Computed values

With transition-state theory on rev-vdW-DF2//r2SCAN+rVV10, we obtain for (2,4-dimethylpentadienyl)(ethylcyclopentadienyl)ruthenium adsorbed on a full inhibitor layer of pyridine (bound by pyridine → C5H4N* + ½ H2; 4.5 per nm²) on pristine (100) surface of TiN (1.78 nm² slab cell, gas phase at 10 Pa) (remark: not checked against measurements; with estimated vibrations) a log10 of the equilibrium fractional coverage by the intact molecule, ignoring reactions (250 °C) of -10.6.
Calculations on tetrakis(dimethylamido)hafnium adsorbed on a full inhibitor layer of butylphosphonic acid (bound by BuPO3H2 + OH* → PC4H10O3* + H2O; 5.6 per nm²) on Cu₂O(100) with 5.6 bridging OH/nm² (model of native copper oxide) (1.43 nm² slab cell, gas phase at 10 Pa) with transition-state theory on HSE06-D3(BJ)//r2SCAN+rVV10 (remark: not checked against measurements; with estimated vibrations) yield a log10 of the equilibrium fractional coverage by the intact molecule, ignoring reactions (250 °C) of -10.7.
With transition-state theory on HSE06-D3(BJ)//r2SCAN+rVV10, we obtain for (cyclopentadienyl)tris(dimethylamido)hafnium adsorbed on a full inhibitor layer of butanal (bound by butanal → C4H8O*; 0.9 per nm²) on amorphous Si₃N₄, surface groups: 4.3 NH₂/nm² + 4.3 NH/nm² (1.16 nm² slab cell, gas phase at 10 Pa) (remark: not checked against measurements; one patch of a glass that a learned potential made; the slab has a lower form; with estimated vibrations) a log10 of the equilibrium fractional coverage by the intact molecule, ignoring reactions (250 °C) of -3.8.
With transition-state theory on rev-vdW-DF2//r2SCAN+rVV10, we obtain for MoO2Cl2 adsorbed on a full inhibitor layer of acetic acid (bound by AcOH → C2H3O2* + ½ H2; 7.6 per nm²), less one molecule per cell, on bare Ru(0001) surface (1.57 nm² slab cell, gas phase at 10 Pa) (remark: not checked against measurements; the adsorbed precursor is ionized, so this holds only at about one per cell; with estimated vibrations) a log10 of the equilibrium fractional coverage by the intact molecule, ignoring reactions (400 °C) of -8.7.